Calculated properties

C₉H₉ClO₃ (P2₁) by HSE06+D3(BJ) (remark: doubtful) => electron band mass 7.41 m₀
Sc₃Ru₂Ga (P4/mmm) by hybrid DFT (HSE06) => density of states N(E) averaged over approximately EF ± 0.2 eV 0.357 states/eV per atom, G_VRH 66.73 GPa, aggregate Young's modulus Y (VRH) 169.8 GPa, elastic modulus C11 229.8 GPa, elastic modulus C12 72.99 GPa, elastic modulus C13 84.33 GPa
CsAlAsH (P3m1), +0.8% biaxial strain in the (0001) plane by DFT-PBEsol => electron band mass 0.17 m₀
A15 Cr₃Ru (Pm-3n) by DFT (r2SCAN) => density of states N(E) averaged over approximately EF ± 0.2 eV 1.298 states/eV per atom, G_VRH 110.1 GPa, aggregate Young's modulus Y (VRH) 292.8 GPa, elastic modulus C11 463.8 GPa, elastic modulus C12 197.8 GPa, elastic modulus C44 97.01 GPa
CaPb2Te3 (P-3m1) by PET-OMAD-S (machine-learned potential) => E_form -0.8 eV per atom
MgZn₅S₄Se₂ (P3m1), at 4 GPa by DFT-PBEsol => atomic volume 20 Å³/atom
SnGe₃Si₁₀ (R3m), +2% biaxial strain in the (0001) plane by hybrid DFT (HSE06) => computed minimum direct energy gap 0.471 eV
Mg₂FePN₄ (Fmm2) by MACE-MPA-0 (machine-learned potential) => Debye temperature from elastic constants 661.9 K